First-principles data

Calculations on the aqueous [Ru(NH₃)(H₂O)₅] complex with a net charge of +4 (six-coordinate octahedral, total spin 1) with ωB97M-V/SMD//B3LYP-D4 with no outer waters yield a Wiberg bond order from Ru to ammonia of 0.57, a lowest Wiberg bond order from Ru to water of 0.38 and a highest Wiberg bond order from Ru to water of 0.52.